First-principles data

We ran revPBE+D3(BJ) on rhombohedral AuGaS2 (gold gallium sulfide) (R3m, rhombohedral) (remark: doubtful: it includes the strain energy of another functional's geometry) and found that its formation enthalpy is -0.3 eV/atom.